DFT results

compound, system, functional, remark, "C 1s core-level binding energy (CLBE, from the surface's pre-adsorption vacuum level, aligned to one measured peak) [eV]"
"SiO2(101) (α-cristobalite, 4.9 F nm⁻²)", "C atom (bonded to H, O and 2 C) of intact adsorbed AlMe2(OiPr), surface coverage 0.61 nm⁻²", PBEsol ΔSCF on r2SCAN+rVV10 geometries, "its lab check passed, but had no case like this", 293.22